formula  space group  case  functional  remark  result  observed
Ra2LuMoO6 (radium lutetium molybdenum oxide)  #225  (110) surface, thickness t = 11.8 Å  DFT-PBEsol  -  γ_surf 1.27 J/m2  -
BrF2K3  #71  -  hybrid DFT (HSE06)  -  lattice parameter a 4.344 Å; b-axis lattice constant 5.283 Å; c 13.55 Å  -
La3Ni3Ge2  -  (001) film, about 8 Å thick (on the ordered crystal's own axes)  BLYP  -  density of states within about 0.2 eV of the Fermi energy 0.966 states/eV per atom  -
famatinite-type AsCu3Se4  -  Ru replacing Cu (site 2 of 2), 1 of 12 replaced  DFT-PBEsol  -  substitution energy 0.88 eV  -
dimagnesium silicate (Mg2SiO4)  #227  Cd replacing Si, 25% Cd substitution  DFT-PBEsol  doubtful: the cells may differ in a second way, such as a distortion that only some of them made, so their differences needn't come from the stated change  computed widest gap in the density of states around EF 3.274 eV; computed ε(lowest unoccupied) − ε(highest occupied) 0.047 eV  undoped Mg2SiO4 (forsterite, Pnma): band gap 7.8 eV
IrLaPRhSn  #129  (100) surface, thickness t = 8.2 Å  DFT (r2SCAN)  -  γ_surf 1.04 J/m2  -
WSnS2Te2  Cm  sheet, 2 layers  r²SCAN+rVV10  -  density of states within about 0.2 eV of the Fermi energy 0.358 states/eV per atom  -
Cr3Si-type AlMo3  -  Bi replacing Mo, 8.33% Bi substitution  DFT (r2SCAN)  -  lattice parameter a 5.020 Å; mean distance between the dopant and its 14 nearest neighbours 2.977 Å; per-atom volume change ΔV/V0 4.530 %  -
HfZr2N  Immm  (010) surface, 6.6 Å film  DFT (r2SCAN)  -  avg. NN distance rNN 2.218 Å; height difference between the highest and lowest nuclei in the film 4.652 Å; minimum nearest-neighbour distance 2.061 Å  -
Ta3Sn intermetallic  #223  Sb replacing Ta, 1 of 24 replaced  PET-MAD-S 1.6 (machine-learned potential)  -  substitution energy 1.17 eV  -
NiAs-type titanium monosulphide  -  In replacing Ti, 1 of 18 replaced  DFT (r2SCAN)  -  density of states within about 0.4 eV of the Fermi energy 0.592 states/eV per atom  -
Y3IrPd2Al3 intermetallic  #189  (10-10) surface, thickness t = 18.1 Å  DFT (r2SCAN)  -  γ_surf 1.37 J/m2  -